{"compound": "tetragonal Ti₂WRh (110)", "space_group": "No. 123", "system": "6.6 Å film", "method": "DFT (LDA)", "work function Φ [eV]": 4.4}
{"compound": "orthorhombic La₃AuAg₃ (100)", "space_group": "No. 44", "system": "7.4 Å film", "method": "DFT-HSE06", "work function Φ [eV]": 3.0}